Simulation summary

Task: estimate the r2SCAN result for SrMg2V2O8 in I41cd, No. 110 (remark: signs depend on the cell's orientation).
Answer: piezoelectric tensor component e15 -0.26 C/m2, piezoelectric tensor component e31 -0.26 C/m2 and piezoelectric tensor component e33 -0.61 C/m2

Task: estimate the r2SCAN+U and HSE06 result for Bi2CuMnO6 in C2, No. 5 (remark: signs depend on the cell's orientation).
Answer: piezoelectric tensor component e14 0.89 C/m2, piezoelectric tensor component e16 0.79 C/m2, piezoelectric tensor component e21 -1.39 C/m2, piezoelectric tensor component e22 -4.73 C/m2, piezoelectric tensor component e23 -1.76 C/m2 and piezoelectric tensor component e25 1.07 C/m2

Task: estimate the r2SCAN+rVV10 and r2SCAN result for Mo2SeS3 in P3m1 (remark: signs depend on the cell's orientation).
Answer: piezoelectric tensor component e15 -0.03 C/m2, piezoelectric tensor component e22 0.00 C/m2, piezoelectric tensor component e31 -0.01 C/m2 and piezoelectric tensor component e33 -0.13 C/m2

Task: estimate the r2SCAN+rVV10 and r2SCAN result for ordered Mg0.5Zn0.5Te in I-42d, No. 122 (remark: signs depend on the cell's orientation).
Answer: piezoelectric tensor component e14 0.05 C/m2 and piezoelectric tensor component e36 0.06 C/m2

Task: estimate the r2SCAN+U and HSE06 result for Ni2FeGeO6 in P1 (remark: signs depend on the cell's orientation).
Answer: piezoelectric tensor component e21 0.38 C/m2, piezoelectric tensor component e22 -0.79 C/m2, piezoelectric tensor component e23 -0.10 C/m2, piezoelectric tensor component e24 0.59 C/m2, piezoelectric tensor component e25 -0.06 C/m2 and piezoelectric tensor component e26 -0.04 C/m2

Task: estimate the r2SCAN result for HgBeSe2 in P-4m2, No. 115 (remark: signs depend on the cell's orientation).
Answer: piezoelectric tensor component e15 -0.39 C/m2 and piezoelectric tensor component e31 -0.06 C/m2

Q: What does r2SCAN+U+rVV10 and HSE06 give for NH4V(NH3)O(PO4) in P21 (remark: signs depend on the cell's orientation)?
A: The piezoelectric tensor component e34 is -0.10 C/m2 and the piezoelectric tensor component e36 is 0.02 C/m2.

Task: estimate the r2SCAN result for CaAl2Si2O8 in P21 (remark: signs depend on the cell's orientation).
Answer: piezoelectric tensor component e34 0.08 C/m2 and piezoelectric tensor component e36 -0.02 C/m2